## SnCuSbS4 in Imma, no. 74, (110) facet, outermost layer half a plane of Cu, subsurface SnSbS4
r2SCAN results
surface energy γ̄ (mean of top and bottom surfaces): 0.28 J/m^2
average isotropic surface stress (positive = tensile): -0.1 N/m